Simulation summary

Q: What does PBEsol give for In₃P₂As [I4̄m2] (remark: doubtful: the gap is so narrow that the bands may be inverted)?
A: The harmonic mean of the directional hole effective masses is 0.057 m_e.

Q: What does r2SCAN+D4 give for Ga₄Te₂SeS [Cm]?
A: The harmonic mean of the directional hole effective masses is 0.353 m_e.

Task: estimate the rVV10 result for a freestanding sheet of BiTeI [P6₃mc] (4 layers thick).
Answer: harmonic mean of the directional hole effective masses 0.929 m_e

Q: What does PBE+D3(BJ) give for a freestanding sheet of BiSb₃Se₂Te₄ [Cm] (1-layer-thick film) (remark: doubtful)?
A: The harmonic mean of the directional hole effective masses is 0.243 m_e.

Task: estimate the PBE result for InGaAl₃P₂As₃ [Cm].
Answer: harmonic mean of the directional hole effective masses 0.204 m_e and alloy formation enthalpy from the Cm parent compounds Ga₂Al₃P₂As₃ and In₂Al₃P₂As₃ 0.356 meV per atom

Task: estimate the PBE+D3(BJ) result for a freestanding sheet of Sn₄S₇Se [Cm] (2 layers thick).
Answer: harmonic mean of the directional hole effective masses 0.426 m_e

Q: What does PBE+D3(BJ) give for Mo3WSe12 [P4] (remark: doubtful: the gap is so narrow that the bands may be inverted)?
A: The harmonic mean of the directional hole effective masses is 0.552 m_e.

Task: estimate the PBE+D3(BJ) result for a freestanding sheet of ScAgP₂S₆ [P3̄1c] (2 layers thick) (remark: doubtful).
Answer: harmonic mean of the directional hole effective masses 0.872 m_e

Task: estimate the PBE result for Na₄SiGeS₆ [Cm].
Answer: harmonic mean of the directional hole effective masses 1.589 m_e

Q: What does optB88-vdW give for GeSb₂Se₄ [R3m]?
A: The harmonic mean of the directional hole effective masses is 0.218 m_e.

Task: estimate the PBEsol result for MgGeO3 [C2/m] (remark: doubtful).
Answer: harmonic mean of the directional hole effective masses 8.447 m_e

Task: estimate the PBEsol+D3(BJ) result for CsMgBr₃ [R3̄m].
Answer: harmonic mean of the directional hole effective masses 1.020 m_e